Q: What does r2SCAN meta-GGA give for Ba2Au3Sn4Ge (P-4m2)?
A: The unscreened plasma frequency is 3.62 eV, the Fermi velocity v_F (rms) is 5.53 ×10⁵ m/s, the electrical resistivity times electron MFP is 23.1 ×10⁻¹⁶ Ω m², the plasma frequency along the direction where it is lowest is 2.17 eV, the Drude plasma energy (maximum over directions) is 4.16 eV and the figure of merit ρλ along the optimal transport axis is 18.2 ×10⁻¹⁶ Ω m².

Q: What does r2SCAN meta-GGA give for tetragonal Ti2PdZn5 (#139)?
A: The nearest-neighbour Pd–Zn distance is 2.68 Å, the nearest-neighbour Zn–Zn distance is 2.68 Å and the nearest-neighbour Ti–Zn distance is 2.73 Å.

Q: What does r2SCAN+rVV10 shifted to the HSE06 gap give for monoclinic Na2LiY3Se6 (#12)?
A: The RI (λ = 589 nm, ⊥ ab plane) is 2.43, the RI at 589 nm (along a) is 2.58 and the refractive index at 589 nm for light polarized along b is 2.58.

Task: estimate the r2SCAN meta-GGA result for cubic Ta6NbGa (#200).
Answer: nearest-neighbour Ta–Ta distance 2.59 Å, nearest-neighbour Ta–Nb distance 2.91 Å and nearest-neighbour Ta–Ga distance 2.92 Å